First-principles data

Within RPBE, sigma-9 (221)[1-10] symmetric tilt grain boundary in bcc Mo containing Ga (one solute atom per 0.89 nm²) (remark: the same calculation in r2SCAN missed its lab check) is found to have a lowest segregation energy, referenced to a substitutional site in bulk Mo (negative values favour segregation) of -0.80 eV.